Calculated properties

* α-cristobalite SiO2(101) with a single-silanol density of 4.9 nm⁻², band of the antisymmetric deformation of CH3 bonded to N (12 modes per cell) at the reacting site after the step Hf-O-H* + Hf(NMe2)4 → Hf-O-Hf(NMe2)3* + HNMe2 (earlier: HfCl4 binds at O-H and loses Cl as HCl, then H2O replaces the grafted group's Cl with OH, releasing HCl (three times)), cell area 1.6 nm²: r2SCAN+rVV10 (remark: such values missed their lab check in r2SCAN+rVV10; the product may have lower forms) harmonic wavenumber of the band's lowest mode 1446 cm-1, harmonic wavenumber of the band's highest mode 1514 cm-1
* (2×1)-reconstructed Si(100) surface with each dimer atom capped by a single H, band of the C-C stretch of CH bonded to two C (mixed with the bend of CH bonded to two C; the highest in wavenumber of 4 such; 2 modes per cell) at the reacting site after the step Si-H* + SiPh(OMe)3 → Si-SiPh(OMe)2* + MeOH, cell area 1.2 nm²: r2SCAN+rVV10 (remark: the product may have lower forms) harmonic wavenumber of the band's lowest mode 1603 cm-1, harmonic wavenumber of the band's highest mode 1624 cm-1
* β-Si3N4(0001) with 6.0 NH2/nm² and 6.0 NH/nm², band of the bend of NH bonded to two Si (the 2nd highest in wavenumber of 3 such; 2 modes per cell) at the reacting site after the step N-H* + Si(nPr)Cl3 → N-Si(nPr)Cl2* + HCl, cell area 1.5 nm²: r2SCAN+rVV10 (remark: such values missed their lab check in r2SCAN+rVV10; the product may have lower forms) harmonic wavenumber of the band's lowest mode 1186 cm-1, harmonic wavenumber of the band's highest mode 1216 cm-1, harmonic wavenumber (as seen by a field normal to the surface) 1189 cm-1, harmonic wavenumber (as seen by a field parallel to the surface) 1196 cm-1